Calculated properties

We ran HSE06 on Ta₅Pt (Cmmm, orthorhombic) and found that its average DOS within approximately ±0.2 eV of the Fermi level is 0.601 states/eV per atom.
When the (101̄1) face of GaGeSb (R3̄m, rhombohedral) (14.5 Å film) is calculated with HSE12, the average DOS within approximately ±0.2 eV of the Fermi level is 0.196 states/eV per atom.
We ran LDA on the (110) face of AuSb (Fm3̄m, cubic) (4.0 Å film) and found that its average DOS within approximately ±0.2 eV of the Fermi level is 0.828 states/eV per atom.
When the (010) face of Ru₂CoNiGe₄ (Cm, monoclinic) (5.6 Å film) is calculated with PBEsol, the average DOS within approximately ±0.2 eV of the Fermi level is 0.671 states/eV per atom.
We ran PBEsol on the (11-20) surface of Mn2Rh3Ge (P-3m1) (8.5 Å film) and found that its average DOS within approximately ±0.2 eV of the Fermi level is 0.828 states/eV per atom, its spin polarization near EF is 25.66 % and its largest atomic spin magnetic moment is 3.877 μB.
When Sr4Ca3 (I4/mmm) is calculated with HSE06, the average DOS within approximately ±0.2 eV of the Fermi level is 1.221 states/eV per atom.
When the (11-20) surface of MnNi3Ga2 (P-3m1) (8.1 Å film) is calculated with PBEsol, the average DOS within approximately ±0.2 eV of the Fermi level is 0.618 states/eV per atom, the spin polarization near EF is -23.79 % and the largest atomic spin magnetic moment is 3.708 μB.
When Mg₂Pt (I4/mcm, tetragonal) is calculated with r2SCAN (remark: doubtful), the average DOS within approximately ±0.2 eV of the Fermi level is 0.175 states/eV per atom.
We ran HSE06 on the (101̄0) face of Co₅Al (P6̄2m, hexagonal) (14.9 Å film) (remark: doubtful: the cells may be in different spin or electronic states, so their differences needn't come from the stated change) and found that its average DOS within approximately ±0.2 eV of the Fermi level is 0.196 states/eV per atom, its spin polarization near EF is 22.11 % and its largest atomic spin magnetic moment is 2.027 μB.
We ran PBEsol on the (110) face of Ti₂CO (I4₁/amd, tetragonal) (4.5 Å film) and found that its average DOS within approximately ±0.2 eV of the Fermi level is 0.546 states/eV per atom.
We ran r2SCAN on the (110) face of MgIrRhAl (F4̄3m, cubic) (10.7 Å film) (remark: doubtful) and found that its average DOS within approximately ±0.2 eV of the Fermi level is 0.405 states/eV per atom.
When a (100)-oriented film of NiAl₂ (about 8 Å thick ({100} on the underlying tetragonal axes)) is calculated with optB88-vdW, the average DOS within approximately ±0.2 eV of the Fermi level is 0.323 states/eV per atom.
When the (100) face of NiAu₅ (C2/m, monoclinic) (17.5 Å film) is calculated with HSEsol, the average DOS within approximately ±0.2 eV of the Fermi level is 0.353 states/eV per atom.
When CaIrFeGe₂ (I4̄m2, tetragonal) is calculated with r2SCAN, the average DOS within approximately ±0.2 eV of the Fermi level is 0.560 states/eV per atom, the spin polarization near EF is -7.14 % and the largest atomic spin magnetic moment is 2.076 μB.
When Ti₅Ru₄Pd (P4/mmm, tetragonal) is calculated with PBEsol, the average DOS within approximately ±0.2 eV of the Fermi level is 0.688 states/eV per atom, the isotropic shear modulus μ (Hill approximation) is 87.95 GPa, the VRH-averaged elastic modulus E is 232.6 GPa, the c11 is 373.6 GPa, the c12 is 132.0 GPa and the c13 is 164.0 GPa.
When the (100) face of BaAuZn₂Si (I4mm, tetragonal) (8.8 Å film) is calculated with TASK, the average DOS within approximately ±0.2 eV of the Fermi level is 0.395 states/eV per atom.
When the (11-20) surface of SrNiAl2 (R3m) (10.5 Å film) is calculated with vdW-DF-cx (remark: doubtful), the average DOS within approximately ±0.2 eV of the Fermi level is 0.624 states/eV per atom.
When the (100) face of Ti₅Au₂Al (I4/mmm, tetragonal) (4.0 Å film) is calculated with PBEsol, the average DOS within approximately ±0.2 eV of the Fermi level is 1.548 states/eV per atom.
When the (100) face of MnFe₃Co (Imm2, orthorhombic) (4.8 Å film) is calculated with PBEsol (remark: doubtful: the cells may differ in a second way, such as a distortion that only some of them made, so their differences needn't come from the stated change), the average DOS within approximately ±0.2 eV of the Fermi level is 1.079 states/eV per atom, the spin polarization near EF is -16.27 % and the largest atomic spin magnetic moment is 3.463 μB.
When the (110) surface of SrMgLaIn (F-43m) (11.2 Å film) is calculated with r2SCAN, the average DOS within approximately ±0.2 eV of the Fermi level is 0.797 states/eV per atom.
When the (110) face of In₂GeSTe₂ (I4mm, tetragonal) (11.8 Å film) is calculated with SG4 (remark: doubtful), the average DOS within approximately ±0.2 eV of the Fermi level is 0.311 states/eV per atom.
We ran r2SCAN on the (100) face of Zr₂Sb (I4/mmm, tetragonal) (10.2 Å film) and found that its average DOS within approximately ±0.2 eV of the Fermi level is 0.953 states/eV per atom.
We ran HSE06 on the (11-20) surface of SrCa2Mg2Ga2 (R-3m) (4.8 Å film) and found that its average DOS within approximately ±0.2 eV of the Fermi level is 0.514 states/eV per atom.
We ran OFR2 on Sc₂As (P4/nmm, tetragonal) and found that its average DOS within approximately ±0.2 eV of the Fermi level is 0.781 states/eV per atom.
When Pt₃Sn₄ (C2/m, monoclinic) is calculated with PBEsol, the average DOS within approximately ±0.2 eV of the Fermi level is 0.322 states/eV per atom.
We ran OFR2 on Hf2PdCu2 (P4/mbm) and found that its average DOS within approximately ±0.2 eV of the Fermi level is 0.754 states/eV per atom.
When the (110) face of ZrAg₂In (Fm3̄m, cubic) (4.7 Å film) is calculated with PBEsol, the average DOS within approximately ±0.2 eV of the Fermi level is 0.825 states/eV per atom.
We ran GAM on the (001) face of CaLaSi₂ (Cmcm, orthorhombic) (6.6 Å film) and found that its average DOS within approximately ±0.2 eV of the Fermi level is 0.474 states/eV per atom.
We ran PBEsol on a (110) film of ScAuAg (about 7 Å thick, with Cu for the outermost Ag) and found that its average DOS within approximately ±0.2 eV of the Fermi level is 0.712 states/eV per atom.
We ran r2SCAN on a (100) film of Sc2Zn2Sn (about 10 Å thick (on the ordered crystal's own axes), with Y for the outermost Sc) and found that its average DOS within approximately ±0.2 eV of the Fermi level is 0.606 states/eV per atom.
When the (101) surface of Ti4CoSn (P4/mcc) (8.0 Å film) is calculated with PBEsol, the average DOS within approximately ±0.2 eV of the Fermi level is 1.327 states/eV per atom.
We ran HISS on the (110) surface of IrPt8 (I4/mmm) (11.7 Å film) and found that its average DOS within approximately ±0.2 eV of the Fermi level is 1.013 states/eV per atom.